Q: What does r2SCAN+rVV10 give for SrAg2GeSe4 in I222?
A: The formation enthalpy is -0.79 eV atom⁻¹.

Task: estimate the r2SCAN+DMFT at 600 K with a fixed double counting, paramagnetic, with an assumed rate for phonons result for Mg$_2$MnGa$_3$ in R$\bar{3}$m, no. 166 (double counting: fixed, bands: r2scan, kelvin: 600).
Answer: DMFT-calculated specific electrical resistance at 600 K 153 μΩ·cm

Q: What does DFT-r2SCAN give for Ni$_2$Zn$_3$Si in Fd$\bar{3}$m, no. 227?
A: The root mean square Fermi velocity is 6.12 10⁵ m/s, the ω$_p$,a is 4.85 eV, the plasma energy along the b direction is 4.85 eV and the plasma frequency for light polarized along c is 4.85 eV.

Q: What does DFT-r2SCAN give for Co2Ni4Cu in I4/mmm?
A: The ρ is 9.25 g/cm³, the E$_{hull}$ (compound itself excluded from the hull) is 24 meV per atom, the energy of cohesion is 4.56 eV atom⁻¹ and the density of states at the Fermi level is 0.77 per eV per atom.

Task: estimate the r2SCAN+U result for WMoO4 in Cmmm.
Answer: max. atomic moment 1.74 μB, magnetic polarization J 0.66 T and lowest energy among non-FM spin configurations, referenced to FM 18 meV per magnetic atom

Task: estimate the DFT-r2SCAN result for Rb$_6$KO in C2/c, no. 15.
Answer: phonon-limited resistivity at room temperature along the most conductive direction (r2SCAN) 14.17 μΩ·cm, ρ$_{max}$/ρ$_{min}$ over crystal directions in r2SCAN 1.14, r2SCAN electron-phonon resistivity at 77 K in the Ziman approximation 3.34 μΩ·cm, r2SCAN phonon-limited TCR at room temperature 0.342 % per K, Drude relaxation time at room temperature (r2SCAN) 43.7 fs and Drude plasma frequency calculated with r2SCAN 2.74 eV

Q: What does rev-vdW-DF2 give for CaCdGe in P-62m?
A: The net magnetic moment μ is 0.00 Bohr magnetons per atom.

Q: What does DFT-PBEsol give for Ti5Sn3O in P63/mcm?
A: The bulk modulus B$_0$ is 132 GPa.